Ti₃Pt₃Ge₂Si (#44), +1.6% biaxial strain in the (001) plane | DFT-HSE06 | calculated smallest direct gap 1.753 eV
Au₃AgPb₄ (#160) | LAK | cell volume per atom 28 A^3/atom